r2SCAN meta-GGA predicts that Ti on the Ga site (TiGa) in hexagonal GaN (charge +1) (remark: such values missed their lab check, which had only other elements) has an average change in gallium 2p binding energy from its perfect-crystal value for 12 atoms 3.2 Å from the defect center (initial-state approximation) of 0.49 eV.
r2SCAN meta-GGA predicts that the Ge-C pair (GeGa–CO) in beta-Ga₂O₃ (charge +1, on the O site with 3 Ga at 1.84 to 1.94 Å and the Ga site with 4 O at 1.84 to 1.87 Å) (remark: such values missed their lab check, which had only other elements) has an initial-state chemical shift of the gallium 2p binding energy for one atom 2.4 Å from the centre of the defect, referenced to the perfect lattice of 0.18 eV, an initial-state chemical shift of the gallium 2p binding energy for one atom 2.6 Å from the centre of the defect, referenced to the perfect lattice of 0.14 eV, an average change in gallium 2p binding energy from its perfect-crystal value for 2 atoms 3.1 Å from the defect center (initial-state approximation) of 0.78 eV, an initial-state chemical shift of the gallium 2p binding energy for one atom 3.8 Å from the centre of the defect, referenced to the perfect lattice of 0.82 eV and an initial-state chemical shift of the gallium 2p binding energy for one atom 3.9 Å from the centre of the defect, referenced to the perfect lattice of 0.39 eV.
r2SCAN meta-GGA predicts that Y on the Ga site (YGa) in zincblende GaAs (charge 0) (remark: such values missed their lab check, which had only other elements; one k-point can split like atoms by about 0.3 eV) has an average change in gallium 2p binding energy from its perfect-crystal value for 11 atoms 4.1 Å from the defect center (initial-state approximation) of -0.01 eV.